Simulation summary

SrCaO2 in I4_1/amd, (100) facet, SrCaO2-terminated, with SrCaO2 beneath | DFT-r2SCAN | ESS − EV (filled surface states): 0.13 eV | energy of the lowest unoccupied surface state below the CBM: 0.70 eV | mean of the two principal surface stresses (tension positive): 1.8 N/m
orthorhombic perovskite LaYO3, (001) facet, terminated by 2 O, with O beneath | DFT-r2SCAN | ESS − EV (filled surface states): 0.26 eV | energy of the lowest unoccupied surface state below the CBM: 0.98 eV | mean of the two principal surface stresses (tension positive): 2.0 N/m
C18H36La2O18S6 in P-1, (01-1) facet, terminated by H (out of CH2), with H (out of H2S), a half layer of H, HS (out of H2S), O, CH (out of CH2) and CO beneath | r2SCAN+rVV10 | ESS − EV (filled surface states): 0.11 eV | mean of the two principal surface stresses (tension positive): 0.2 N/m
SrGeO3 in Pm-3m, (110) surface, ending in half a plane of O over SrGeO | DFT-r2SCAN | ESS − EV (filled surface states): 0.23 eV | mean of the two principal surface stresses (tension positive): -3.2 N/m
SrSnS3 in Pnma, (001) surface, ending in S over Sn | DFT-r2SCAN | ESS − EV (filled surface states): 0.37 eV | mean of the two principal surface stresses (tension positive): 0.0 N/m
BiAuCl6 in P-1, (1-11) facet, Cl-terminated, with a half layer of Au and 3 Cl beneath | r2SCAN+rVV10 | ESS − EV (filled surface states): 1.26 eV | mean of the two principal surface stresses (tension positive): 0.0 N/m
La2O2(O2) in C2/m, (201) facet, O-terminated, with La beneath | DFT-r2SCAN | ESS − EV (filled surface states): 0.43 eV | mean of the two principal surface stresses (tension positive): 1.6 N/m
NaS2 in I-42d, (001) surface, ending in Na over 2 S and 2 S | DFT-r2SCAN | ESS − EV (filled surface states): 0.14 eV | mean of the two principal surface stresses (tension positive): 0.1 N/m
Ca4GeN4 in P2_1/c, (100) facet, Ca-terminated, with N beneath | DFT-r2SCAN | ESS − EV (filled surface states): 0.20 eV | energy of the lowest unoccupied surface state below the CBM: 0.36 eV | mean of the two principal surface stresses (tension positive): 1.0 N/m
TiO2(B) in C2/m, (110) surface, ending in O over O and Ti | DFT-r2SCAN | ESS − EV (filled surface states): 0.25 eV | mean of the two principal surface stresses (tension positive): 2.3 N/m
Ca3Al3TaSi2O14 in P321, (10-10) facet, O-terminated, with Ca beneath | DFT-r2SCAN | ESS − EV (filled surface states): 1.14 eV | mean of the two principal surface stresses (tension positive): -1.7 N/m
Ba4CaS5 in R-3m, (10-17) facet, terminated by a half layer of S, with Ba, S, Ba, S and Ca beneath | r2SCAN+rVV10 | ESS − EV (filled surface states): 0.42 eV | mean of the two principal surface stresses (tension positive): 0.5 N/m
La2BiCuS5 in Pnma, (101) facet, terminated by a half layer of S, with S beneath | DFT-r2SCAN | ESS − EV (filled surface states): 0.71 eV | mean of the two principal surface stresses (tension positive): -0.1 N/m
orthorhombic CuNb2O6, (100) facet, terminated by a half layer of Cu, with O beneath | DFT-r2SCAN | ESS − EV (filled surface states): 0.31 eV | mean of the two principal surface stresses (tension positive): -2.0 N/m
FeGa2Se4 in P-42m, (001) facet, terminated by a half layer of Fe, with 2 Se beneath | DFT-r2SCAN | ESS − EV (filled surface states): 0.20 eV | mean of the two principal surface stresses (tension positive): -0.3 N/m
NiPdO3 in R-3, (01-12) facet, terminated by 2 O, with Ni beneath | r2SCAN+U | ESS − EV (filled surface states): 0.43 eV | energy of the lowest unoccupied surface state below the CBM: 0.73 eV | mean of the two principal surface stresses (tension positive): 0.7 N/m